First-principles data

La3SnSe3 (space group C2) | r²SCAN with spin-orbit coupling | CBM Rashba splitting parameter calculated with r²SCAN 0.09 eV Å | uniaxial spin fraction at the CB edge (r2SCAN) 87 % | overall uniaxial spin fraction at the conduction band minimum in r²SCAN 68 % | valence-band-edge valley splitting calculated with r²SCAN 0.000 meV
La2Lu4O9 (space group C2/m) | GGA-PBE | theoretical minimum vertical gap between the valence and conduction bands 3.29 eV
NaSrP (space group P-62m), gap: HSE06, wavelength: 589, thickness: 500 | r²SCAN with independent particles and HSE06's gap, at long wavelengths | long-wavelength refractive index (IPA) 2.61 | IPA birefringence Δn(0) in the static limit 0.021
K2TiS3 (space group Cmcm) | r²SCAN | magnetic moment 0.00 μB/atom
Li2CaHfF8 (space group I-4) | GGA-PBE | magnetic moment 0.00 μB/atom
RuAl2 (space group Fddd) | GGA-PBE | bulk modulus B 168 GPa
Bi2AcO4Cl (space group P4/mmm) | r²SCAN+rVV10 | D_calc 8.48 g cm⁻³ | E_coh 4.91 eV atom⁻¹
Ca2Hf3Ta2O13 (space group P1) | r²SCAN | cell volume per atom 11.8 Å³/atom